InGaZnO4 with an amorphous structure, O atom (bonded to 1 Ga and 3 Zn; to 1 Ga and 2 Zn without the defect; 3.44 Å from the defect) at interstitial H (charge -1; as a hydroxyl; nearest metals Zn at 2.4 Å, Zn at 2.5 Å, Zn at 2.6 Å, In at 2.6 Å and Ga at 2.8 Å)
functional: DFT-r2SCAN
remark: not checked against measurements; a learned potential made the glass; it may ionize in a larger cell; metals trap two of the electrons, and in HSE06 such forms are almost never as stable as charge +1; without the cell's charged background, about 0.2 eV higher per unit of positive charge; with the core hole its sign may differ
initial-state O 1s binding-energy shift (relative to its element's mean in the defect-free film): -0.05 eV
initial-state O 1s binding-energy shift (relative to the same atom without the defect): -0.42 eV